Crystal  Space group  Method  Remark  Formation energy per atom [eV/atom]
Sr2Ag2In  P4/mbm  DFT-LDA  doubtful: it includes the strain energy of another functional's geometry  -0.33